Computed values

When an isolated 1.21 nm thick (110) slab of Rh (rhodium) [Fm-3m, #225] (9 atomic layers, with 9.8 H atoms/nm² adsorbed in an ordered layer on the top face, 300 K, current along [1-10], by projection on atomic spheres) is calculated with r²SCAN (remark: magnetic here, unlike the bulk, perhaps spuriously; functionals differ widely on its moments), the layer-resolved ballistic conductance fraction (layer 6 from the top) is 10.3 %, the layer-resolved ballistic conductance fraction (layer 7 from the top) is 9.9 %, the layer-resolved ballistic conductance fraction (layer 8 from the top) is 10.7 % and the layer-resolved ballistic conductance fraction (layer 9 from the top) is 11.8 %. We ran PBEsol on r2SCAN+rVV10 geometries on an m-Hf0.5Zr0.5O2 (111) slab in vacuum (P21/c, 6 cation layers) (Hf and Zr in alternate planes, bare, doped with 1 La for Hf and 1 interstitial H per 49 Å² cell, dopants in the second cation layer) (remark: not checked against measurements) and found that its dopant solution energy (H2O and hexagonal La2O3 consumed, monoclinic HfO2 formed) is -0.150 eV per La and its ΔE_vac(doped) − ΔE_vac(undoped) with ΔE_vac taken as dopant-side face minus far face is -0.02 eV. When gaseous Cu(acac)(CO) (name: (acetylacetonato)(carbonyl)copper) is calculated with binary-encounter-Bethe (BEB) theory on G0W0 levels//ωB97X-D3(BJ) (remark: not checked against measurements), the total ionization cross section at an incident electron energy of 70 eV is 21.7 Å², the total ionization cross section at an incident electron energy of 100 eV is 22.1 Å², the total ionization cross section at an incident electron energy of 200 eV is 19.0 Å², the total ionization cross section at an incident electron energy of 500 eV is 12.1 Å² and the total ionization cross section at an incident electron energy of 1000 eV is 7.65 Å². We ran HSE06 on r2SCAN geometries on an In atom (bonded to 5 O; 3.78 Å from the defect) at interstitial H (charge -1; as H on metal; nearest metals Ga at 1.6 Å, In at 2.0 Å, In at 3.1 Å, In at 3.3 Å and In at 3.4 Å) in amorphous oxide with a metal composition of In:Ga:Zn = 4:1:1 (remark: such values missed their lab check, which had only other elements; a learned potential made the glass; usually not the lowest form at this charge; includes a lasting rearrangement of the glass) and found that its C_Q (e²qQ/h) of ¹¹⁵In is -181 MHz. We ran LDA on r2SCAN+rVV10 geometries on a substrate-free film of 6 cation layers cut parallel to (0001) from a wurtzite-type ZnO crystal (P63mc) (2×2 cell, with 1 × (OH⁻ added on the positive face and H⁺ added on the negative face) per 36 Å² cell) (remark: not checked against measurements; unsure, as the film's gap is nearly or fully closed in r2SCAN+rVV10; includes the effect of the field from its faces' net charge) and found that its slab energy in excess of the bulk crystal and free H2O at 0 K, divided by the total area of both surfaces is 0.953 J/m^2 and its total energy referenced to the bulk P63mc wurtzite crystal and isolated H2O molecules (T = 0 K) is 179.3 meV per cation. We ran r²SCAN on an O atom (bonded to 4 In at 2.10 to 2.50 Å) in amorphous In-Ga oxide (In:Ga = 1:2) (defect-free, quenched sample 6) (remark: such values missed their lab check; a learned potential made the glass) and found that its electric quadrupole coupling constant C_Q of the O-17 nucleus is 3.10 MHz and its EFG asymmetry parameter η is 0.64. We ran r2SCAN-D4/SMD//B3LYP-D4 on aqueous cleavage of the Ge-O bond in Ge(GeH3)3-OGeH3 (cluster model of germanium's native oxide) by HCl (3 further explicit waters, etchant at 1 mol/L, its parts already together, associative path) (remark: this method missed its lab check; rough, as its top isn't a saddle) and found that its ΔG‡(25 °C, largest rise from reactants or any earlier minimum) is 39.6 kJ/mol and its log₁₀(k_TST/s⁻¹) per bond (25 °C, [preassociated etchant] = 1 M) is 5.9. We ran r2SCAN+rVV10 on the removal of one surface atom as GaCl3(g) on HCl-modified GaN(0001) (7.6 HCl adsorbed per nm², top Ga initially 75% NH2-capped and 25% NH3-capped) (1.05 nm² cell) (remark: not checked against measurements; a rebuilt layer, which a real surface needn't reach; an upper bound; the polar slab has an unscreened field) and found that its energy of removal at the most favourable site found, using surface ligands where any are needed is 4.05 eV. When the aqueous conversion of [Hg(NO3)2(H2O)4] (distorted octahedral, singlet, ligand bound by 2 O) to [Hg(NO3)2(H2O)3] (octahedral, singlet, ligand bound by 3 O) (balanced by liquid water; ligand, in any protonation state: nitrate) is calculated with PBE0-D3(BJ)/SMD//B3LYP-D4 with no outer waters (remark: not checked against measurements), the ΔG° at 25 °C is -7.4 kJ/mol. When a S substitutional on C paired with a vanadium substitutional on Si in 4H-silicon carbide (4H polytype, charge +2, spin 1/2, on the quasi-cubic site of C and the quasi-cubic site of Si, about Cs symmetry, nucleus: Si with 4 C at 1.86 to 1.93 Å, 2.67 Å from the atom with the most spin, mean of 2 alike) is calculated with PBEsol on HSE06 geometries, the net unpaired spin inside the atomic Voronoi polyhedron is 0.019 electrons. When the gas-phase ion-pair formation e⁻ + SnCl4(NH3) → SnCl4⁻ + NH3⁺ + e⁻ is calculated with CCSD(T)//ωB97X-D3(BJ) (remark: not checked against measurements), the thermodynamic threshold energy at 0 K is 8.38 eV. When a Cd substitutional on Si in α-quartz silica (charge +1, spin 3/2, about C1 symmetry, nucleus: O with 2 Si at 1.61 to 1.63 Å, 5.04 Å from the atom with the most spin) is calculated with HSE06 (remark: a lower, rearranged state exists), the ¹⁷O principal hyperfine coupling constant (smallest in magnitude) is 3.79 MHz, the intermediate-magnitude principal value of the ¹⁷O hyperfine tensor is 3.83 MHz, the ¹⁷O HFC principal value Aii (greatest in magnitude) is -15.5 MHz and the core-polarization contribution to the ¹⁷O isotropic hyperfine coupling constant is 5.29 MHz.